PBEsol on HSE06+D3(BJ) geometries predicts that interstitial H (charge -1; 1.2 Å into the amorphous HfO2 from the interface; nearest its centre are H at 0.0 Å, Hf at 1.9 Å and O at 2.6 Å) in a stack of a-HfO2/1L-WSe2 heterostructure (remark: atoms' shifts narrowly missed their lab check; one small model of the interface) has a defect-induced initial-state Hf 4f core-level shift for one atom 1.9 Å from the defect center of -0.82 eV, a defect-induced initial-state O 1s core-level shift for one atom 2.6 Å from the defect center of -0.57 eV, a defect-induced initial-state O 1s binding-energy shift for one atom 2.7 Å from the defect center (lower-valued of 2 site types at that distance) of -0.36 eV, a mean initial-state O 1s core-electron binding energy shift (ΔCEBE) induced by the defect on 2 atoms lying 2.7 Å from its centre, the higher in value of 2 classes at that radius of -0.26 eV, a defect-induced initial-state Se 3d core-level shift for one atom 2.9 Å from the defect center of -0.21 eV and a defect-induced initial-state Hf 4f core-level shift for one atom 3.3 Å from the defect center of -0.12 eV.

PBEsol on r2SCAN geometries gives an O vacancy (4.0 Å into the monoclinic HfO2(010) from the electrode's outer plane; nearest its centre are Hf at 2.1 Å, Hf at 2.2 Å and Hf at 2.3 Å) in a stack of monoclinic-phase HfO2(010) between two Mo(110) electrodes (remark: atoms' shifts narrowly missed their lab check; one small model of the interface) a defect-induced initial-state Hf 4f core-level shift for one atom 2.1 Å from the defect center of -0.18 eV, a defect-induced initial-state Hf 4f core-level shift for one atom 2.2 Å from the defect center of -0.25 eV, a defect-induced initial-state Hf 4f core-level shift for one atom 2.3 Å from the defect center of -0.21 eV, a defect-induced initial-state Hf 4f core-level shift for one atom 2.5 Å from the defect center of -0.15 eV, a defect-induced initial-state O 1s core-level shift for one atom 2.5 Å from the defect center of 0.07 eV and an average initial-state O 1s BE shift due to the defect for the 2 atoms in the lower-valued of 2 groups 2.6 Å from its center of 0.07 eV.

PBEsol on HSE06 geometries predicts that interstitial H (charge -1; 1.1 Å into the orthorhombic HfO2 from the interface; nearest its centre are H at 0.0 Å, Hf at 2.0 Å and Hf at 2.0 Å) in a stack of orthorhombic HfO2(100) on amorphous SiO2 (remark: atoms' shifts narrowly missed their lab check; one small model of the interface) has a defect-induced initial-state Hf 4f binding-energy shift for one atom 2.0 Å from the defect center (lower-valued of 2 site types at that distance) of -0.52 eV, a defect-induced ΔE_B(Hf 4f) (initial state, one atom 2.0 Å from the defect center, higher of 2 distinct values there) of -0.32 eV, a defect-induced initial-state O 1s binding-energy shift for one atom 2.2 Å from the defect center (lower-valued of 2 site types at that distance) of -0.51 eV, a defect-induced ΔE_B(O 1s) (initial state, one atom 2.2 Å from the defect center, higher of 2 distinct values there) of -0.28 eV, a defect-induced initial-state O 1s core-level shift for one atom 2.3 Å from the defect center of -0.25 eV and a defect-induced initial-state O 1s binding-energy shift for one atom 2.5 Å from the defect center (lower-valued of 2 site types at that distance) of -0.43 eV.